Simulation summary

| formula | symmetry | functional | total magnetic moment per atom [μB per atom] |
|---|---|---|---|
| BiIrO₃ | Fd-3m | r²SCAN+rVV10 | 0.00 |
| ScRhCu2 | P4 | r2SCAN meta-GGA | 0.00 |
| V₂SiO₄ | Fddd | r2SCAN meta-GGA | 0.00 |
| Ge₃Sb₄ | Pm | r²SCAN+rVV10 | 0.00 |
| VGe | P2₁3 | r2SCAN meta-GGA | 0.00 |
| Ag₃SbO₃ | R-3 | r²SCAN+rVV10 | 0.00 |
| FePt₂Cu | I4/mmm | r2SCAN meta-GGA | 1.01 |
| Zn₄HfN₄ | C2/c | r2SCAN meta-GGA | 0.00 |
| Ag₂S₂O₅ | P2₁/c | r²SCAN+rVV10 | 0.00 |
| TaReB₄ | P-6m2 | r2SCAN meta-GGA | 0.00 |
| CsHgBi | P21/m | r2SCAN meta-GGA | 0.00 |
| InGaSb4 | P3m1 | r²SCAN+rVV10 | 0.00 |